Crystal  Symmetry  System  Method  Remark  Result  experiment
CaNi4O8  R-3m  N substituting for O (site 1 of 2), 1 in 16  GGA-PBEsol  doubtful: the moment doesn't fit the electron count, so bands are partly filled on this k-mesh  D(E) averaged from about 0.4 eV below to about 0.4 eV above EF 0.441 states/eV per atom; spin polarization near EF 42.14 %; total spin magnetic moment of the cell 2.829 Bohr magnetons; maximum local spin moment 1.240 Bohr magnetons  -
SrMg2Ag  #63  (001) facet, 16.9 Å thick  mTASK  -  calculated band-gap energy 0.00 eV  -
monoclinic MgWO4  -  cobalt incorporated on the magnesium sublattice (Co_Mg), substitution level 1/8  r2SCAN meta-GGA  -  calculated maximum gap around the Fermi energy 1.726 eV; calculated energy gap between occupied and unoccupied states 1.726 eV  undoped MgWO4 (wolframite, P2/c): band gap 4.06 eV (direct, optical absorption)
Mg2IrAl3  R-3m  Au substituting for Ir, 1 in 8  HSE06 hybrid DFT  -  D(E) averaged from about 0.4 eV below to about 0.4 eV above EF 0.302 states/eV per atom  -